DFT results

| Formula | Space group | Case | Theory | Formation energy per atom [eV atom⁻¹] |
|---|---|---|---|---|
| Mg3O2S | C2/m, monoclinic | - | r²SCAN+rVV10 | -2.50 |
| Y2Ge3N4 | I-4m2, tetragonal | - | r2SCAN | -0.75 |
| TeS2 (tellurium disulfide) | C2, monoclinic | - | r²SCAN+D4 | 0.06 |
| Pt3CTe | Pc, monoclinic | - | r²SCAN+rVV10 | -0.07 |
| CuIn3Si2 | Cmcm | - | r2SCAN | 0.03 |
| Ge2MoN4 | P6_3/mmc, hexagonal | no spin | r2SCAN | -0.35 |
| Cs9(CN)2I7 | P2/m | - | r2SCAN | -1.35 |
| Zr2AlSb2 | P4/nmm, tetragonal | - | r²SCAN+rVV10 | -0.57 |